Computed values

r2SCAN+U predicts that Ag1 Co1 F6 In1 (P-31c, no. 163) has a hole effective mass in the ab plane of 9.9 m_e and a hole effective mass along the c axis of 4.5 m_e.
r2SCAN gives Cs2 F6 Pb1 (P-3m1, no. 164) a pressure coefficient of the band gap dE_g/dP of 5.3 meV/GPa, a computed volumetric deformation potential of the energy gap of -0.13 eV and a B of 24.1 GPa.
r2SCAN+U+rVV10 predicts that Ag2PbCuBr6 (P1) has an average Bader charge of Ag of 0.55 e, an average Bader charge of Pb of 1.19 e, an average Bader charge of Cu of 0.76 e and an average Bader charge of Br of -0.51 e.
r2SCAN gives Ti3MoAs4 (P-3m1) a ħω_p of 1.88 eV, an RMS Fermi velocity of 2.17 ×10⁵ m/s, a ρ_0λ product of 32.7 ×10⁻¹⁶ Ω m², a smallest principal plasma frequency of 1.33 eV, a maximum plasma frequency of 2.10 eV and a resistivity–mean free path product along the best axis of 27.1 ×10⁻¹⁶ Ω m².
r2SCAN predicts that Al5 Fe6 V1 (P2/m, no. 10) has a C46 of 12.6 GPa.
r2SCAN+rVV10 predicts that Ba2 Bi5 Pd1 (I4mm, no. 107) has an interband ε_2 at 3 eV of 7.8 and an interband ε_2 at 5 eV of 5.0.
r2SCAN gives Co1 Rb3 Rh2 S6 (C2/m, no. 12) a cell volume per atom of 21 Å³/atom.
r2SCAN predicts that KCo2S2 (I4/mmm) has a C11 of 124 GPa, a C12 of 30.4 GPa, a C13 of 25.4 GPa, a C33 of 77.2 GPa, a C44 of 22.7 GPa and a C66 of 31.8 GPa.
r2SCAN gives Ca1 Ir4 Sn6 (I-42m, no. 121) a ⟨V_Bader⟩(Ca) of 14.1 Å3, a ⟨V_Bader⟩(Ir) of 23.4 Å3 and a ⟨V_Bader⟩(Sn) of 21.5 Å3.
r2SCAN+U predicts that Br6 K1 Pb1 Pu1 (P4₂nm, no. 102) has a magnetic moment at the Pu site of 4.82 μ_B.
r2SCAN gives Ca1 Eu2 O6 Os1 (P2₁/c, no. 14) a shortest Os–O distance of 1.97 Å, a shortest Ca–O distance of 2.27 Å and a shortest Eu–O distance of 2.36 Å.
r2SCAN+U predicts that F5 V1 Y1 (C2/c, no. 15) has an electron effective mass along the b axis of 0.58 m_e, an electron effective mass along c of 0.62 m_e and a m_e* (⊥ bc) of 0.75 m_e.
r2SCAN+rVV10 gives Ag1 Te4 V1 (C2/m, no. 12) a C44 of 24.2 GPa, a C55 of 21.4 GPa, a C66 of 19.4 GPa, a C15 of -0.6 GPa, a C25 of 9.6 GPa and a C35 of 0.8 GPa.
r2SCAN gives Bi2AmO4I (P4/mmm) a formation enthalpy of -1.9 eV/atom.
r2SCAN gives Au1 La2 Pd3 Zn4 (P-4m2, no. 115) a number of electrons in occupied 5d states per La atom of 2.3, a centre of gravity of the occupied La 5d states with respect to the Fermi energy of -2.43 eV, a number of electrons in occupied 4f states per La atom of 0.2, a centre of gravity of the occupied La 4f states with respect to the Fermi energy of -1.95 eV, a number of electrons in occupied 4d states per Pd atom of 9.5 and a centre of gravity of the occupied Pd 4d states with respect to the Fermi energy of -3.18 eV.
r2SCAN+U predicts that Cs1 F4 Ti1 (P4/nmm, no. 129) has an electron effective mass m* of 32.00 m_e.